Simulation summary

Q: What does PET-OMAD-S (machine-learned potential) give for a P<sub>As</sub>[0] center (next to 2 Al and 2 Ga) in triclinic GaAl<sub>3</sub>P<sub>2</sub>As<sub>2</sub> (No. 1) (32-atom host supercell, chemical potentials taken from the elemental phases)?
A: The formation energy is -0.21 eV.